As on Zr's site in monoclinic ZrO2 (P21/c) (charge 0, spin 1/2, about C1 symmetry, nucleus: Zr with 7 O at 2.04 to 2.27 Å, 3.68 Å from the atom with the most spin) was studied in HSE06 (remark: this charge is never the stable one; the isotropic part lacks core polarization), where its axial ⁹¹Zr hyperfine coupling b (A∥ = a + 2b) equals -1.72 MHz.
Within r²SCAN, an O atom (bonded to 3 In and 1 Ga; 2.87 Å from the defect) at interstitial H (charge -1; as H on metal; nearest metals Ga at 1.7 Å, In at 1.7 Å, Ga at 2.6 Å, In at 2.9 Å and In at 3.4 Å) in amorphous In-Ga-O with In:Ga = 3:1 (remark: such values missed their lab check; a learned potential made the glass; usually not the lowest form at this charge; includes a lasting rearrangement of the glass) is found to have a quadrupole coupling C_Q of ¹⁷O of 3.57 MHz and a field-gradient asymmetry η of 0.34.
A Ga atom (bonded to 4 O; 3.07 Å from the defect) at an O vacancy holding one H (charge +1; as H on metal; the missing O was bonded to 1 In, 1 Ga and 2 Zn; nearest metals Ga at 2.0 Å, Zn at 2.2 Å, Zn at 2.4 Å, In at 3.0 Å and Ga at 3.1 Å) in amorphous-phase InGaZnO4 was studied in HSE06 on r²SCAN geometries (remark: such values missed their lab check; a learned potential made the glass), where its quadrupole coupling C_Q of ⁷¹Ga equals -15.0 MHz.
The P_C–H_i complex in 4H-SiC (4H polytype, charge +1, spin 1/2, on the hexagonal site of C, about Cs symmetry, nucleus: Si with 3 C at 1.85 to 1.86 Å and 1 P at 2.18 Å, 3.88 Å from the atom with the most spin) was studied in PBEsol on HSE06 geometries (remark: this charge is never the stable one), where its net spin on the atom (in its Voronoi cell) equals 0.092 electrons.
An Al_La center in A-La2O3 (charge -1, spin 1/2, about Cs symmetry, nucleus: La with 7 O at 2.34 to 2.77 Å, 4.09 Å from the atom with the most spin, mean of 2 alike) was studied in PBEsol on HSE06 geometries (remark: hardly checked against measurements for such a metal; the cell is far too small for this state; the orbital term is left out, and may be large; the isotropic part lacks core polarization), where its isotropic ¹³⁹La hyperfine coupling a equals 14.1 MHz and its axial ¹³⁹La hyperfine coupling b (A∥ = a + 2b) equals -0.24 MHz.
The ligand transfer F* + GeCl4 → Cl* + GeFCl3, which hands Cl to a top Si atom (originally bonded to 3 O and 1 F) on F-covered α-cristobalite SiO2(101), 4.9 F per nm² (surface unit cell of 1.63 nm²) was studied in RPBE//r²SCAN+rVV10 (remark: not checked against measurements), where its adsorption energy before reaction (negative if bound) equals 0.26 eV, its reaction energy (from the separated reactants to the separated products) equals 0.62 eV, its reaction energy (from the separated reactants to the adsorbed products, before desorption) equals 0.80 eV and its desorption energy of the gaseous product equals -0.18 eV.
Within PBEsol, the Σ = 17 [001](410) symmetrical tilt boundary in NaCl-type HfN (remark: not checked against measurements) is found to have a grain boundary energy of 2.307 J/m².
hcp Ru (P63/mmc) (r2SCAN structure) was studied in PBEsol, where its mean Fermi velocity equals 7.31 ×10⁵ m/s.
Substitutional C (C_Ni) in the off-centre configuration in cubic NiSi2 (No. 225) was studied in PBEsol + defect scattering theory (remark: not checked against measurements; the real crystal may never be dilute in its defects), where its residual resistivity in the dilute limit equals 37.7 μΩ cm per at.%.
W substituting for Al at the Σ5 (310)[001] symmetric tilt grain boundary in CsCl-type IrAl (one solute atom per 0.85 nm²) was studied in RPBE (remark: not checked against measurements), where its segregation energy from a substitutional site in bulk IrAl (negative if bound) (most stable site) equals -2.04 eV.
Within a collision-limit estimate on PBE0-D3(BJ) with Lindemann falloff, the gas-phase reaction CH3C(O)CHCCH2 → CH2CCHCO + CH3 (remark: not checked against measurements) is found to have a log10 of an upper bound on the rate constant in s⁻¹ (300 °C, in 100 Pa of N2) of -13.5.
The reaction O-H* + Hf(OtBu)4 → O-Hf(OtBu)3* + tBuOH (Hf(OtBu)4 = tetrakis(tert-butoxo)hafnium) at a full inhibitor layer of aniline (bound by aniline + OH* → C6H6N* + H2O; 4.2 per nm²), less one molecule per cell, on amorphous HfO2 with 6.7 OH per nm² (1.19 nm² cell) was studied in HSE06-D3(BJ)//r²SCAN+rVV10 (remark: not checked against measurements; a surface atom is drawn up, over an unknown barrier; an unconfirmed saddle; one patch of a glass that a learned potential made), where its transition-state energy (relative to the separated reactants) equals 0.50 eV and its shift of the transition-state energy by the inhibitor (inhibited less uninhibited surface, each at its best site) equals 2.63 eV.
AlHBr2 → AlBr2 + H (gas phase) was studied in ωB97M-V//ωB97X-D3(BJ) (remark: not checked against measurements), where its bond dissociation energy at 0 K equals 3.53 eV.
the dissociative attachment of a free electron to GeClI2 (gas phase, products GeClI⁻ and I) was studied in PBE0-D3(BJ)//ωB97X-D3(BJ) (remark: not checked against measurements), where its thermochemical threshold energy at 0 K equals -0.62 eV.
An O atom (bonded to 3 In and 1 Ga; 2.69 Å from the defect) at an O vacancy holding two H (charge +2; as one H on metal and a hydroxyl; the missing O was bonded to 1 In and 2 Ga; nearest metals Ga at 1.6 Å, In at 2.1 Å, Ga at 2.7 Å, Ga at 3.0 Å and In at 3.2 Å) in amorphous In-Ga-O with In:Ga = 1:1 was studied in r²SCAN (remark: not checked against measurements; a learned potential made the glass; without the cell's charged background, about 0.2 eV higher per unit of positive charge; with the core hole its sign may differ), where its initial-state O 1s binding-energy shift (relative to its element's mean in the defect-free film) equals 0.07 eV and its initial-state O 1s binding-energy shift (relative to the same atom without the defect) equals 0.14 eV.
Within r²SCAN, oxygen vacancy with incorporated hydrogen near the interface between amorphous Al2O3 and the amorphous SiO2 beneath it (0.6 Å deep in a-Al2O3, measured from interface 1) (remark: one site in one model; one charge is only metastable; the glass itself may hold the carrier; includes a wider rearrangement of the stack; the same calculation in HSE06 missed its lab check) is found to have a transition level above valence band of amorphous Al2O3 (+1/0) of 4.94 eV.